* one HF molecule on free-standing pristine monolayer InSe, in its physisorption well: HSE06-D3(BJ) on r2SCAN+rVV10 geometries calculated HOMO–LUMO gap at the Γ point in a periodic sheet of 64 atoms 2.51 eV